{"compound": "clean MgO(100)", "system": "surface O atom (bonded to 4 Mg, and to B of the adsorbate; 0.5 Å above the adsorbate-free surface's top heavy atom) beside intact adsorbed BCl3, coverage 0.71 per nm²", "method": "r2SCAN+rVV10", "remark": "a bond of the surface opens", "smallest bond length d(O–Mg) [angstrom]": 2.24, "longest O–Mg bond [angstrom]": 2.29, "O–B(ads) bond length [angstrom]": 1.42}